Computed values

ordered V₂Al₀.₅Ga₀.₅ in Cmmm
functional: PET-MAD-S 1.6 (machine-learned potential)
E_mix (ref. V₂Ga and V₂Al, both I4/mmm): 3.133 meV atom⁻¹